Calculated properties

| Compound | Case | Functional | Remark | E_TS − E_IS, with the reactants adsorbed separately as the initial state [eV] |
|---|---|---|---|---|
| reaction H₂O* + F* → HF* + OH* on Rh(111) precovered with 11.9 F per nm² | 1.01 nm² cell | RPBE//rev-vdW-DF2 | the barrier may be too low, as DFT didn't follow the whole path | 0.74 |